zinc-blende SiC, Al_{Si}-C_{Si} complex, polytype 3C, defect charge 0, total spin 1/2, point group close to Cs by PBEsol on HSE06 geometries => net spin on all the Al atoms 0.04 electrons, net spin on all the C atoms 0.89 electrons, net spin on all the Si atoms 0.07 electrons
reaction Cu(hfac)(cod)* → Cu(CF3C(O)CC(CF3)O)(cod)* + H* on Al-terminated θ-CuAl2(001) precovered with 3.8 CH3 per nm², 1.83 nm² cell, cod: 1,5-cyclooctadiene, hfac: hexafluoroacetylacetonate by rev-vdW-DF2 (remark: the surface itself rearranges; the search may have missed a lower arrangement of the layer) => C-H distance in the transition state (breaking bond) 1.77 Å, magnitude of the transition state's imaginary frequency (rigid slab) 1021 cm-1, net Bader charge on the adsorbate in the transition state -3.57 e, zero-point correction to the forward barrier -0.24 eV
amorphous InZnO_x (In/Zn = 2/1), O atom (neighbours In at 2.10 Å (which has 5 O), In at 2.12 Å (4 O), Zn at 2.18 Å (4 O), In at 2.27 Å (5 O); 2.89 Å from the defect) at an O vacancy (charge 0; the missing O was bonded to 3 In and 1 Zn; nearest metals In at 1.2 Å, In at 2.2 Å, In at 2.4 Å, Zn at 2.6 Å and In at 3.6 Å), smeared by 1 eV, energy axis anchored to the peak position measured for ZnO by r²SCAN with a full core hole (remark: such values missed their lab check; a learned potential made the glass; it may ionize in a larger cell) => onset of the O K-edge absorption (where the cross-section reaches 0.25 Mb) 531.36 eV, centroid of the O K-edge absorption (over 528 to 548 eV) 537.95 eV, peak energy of the O K-edge absorption (1st of 3 peaks) 533.2 eV, peak energy of the O K-edge absorption (2nd of 3 peaks) 538.2 eV, peak energy of the O K-edge absorption (3rd of 3 peaks) 546.2 eV
α-cristobalite SiO2(101) with 4.9 single silanols per nm², band of the umbrella of CH3 bonded to N (6 modes per cell) at the reacting site after the step Ge-O-H* + Hf(NMe2)4 → Ge-O-Hf(NMe2)3* + HNMe2 (earlier: GeCl4 binds at O-H and loses Cl as HCl, then H2O replaces the grafted group's Cl with OH, releasing HCl (three times)), 1.6 nm² cell by GGA-PBEsol (remark: such values missed their lab check in r2SCAN+rVV10; the product may have lower forms) => harmonic wavenumber (intensity-weighted mean) 1384 cm-1